According to r2SCAN+rVV10, a randomly mixed alloy of (BiₓFe₁₋ₓ)₂S₃ (x = 0.9585) (space group Pnma, no. 62) has an atomic volume of 25 A^3/atom.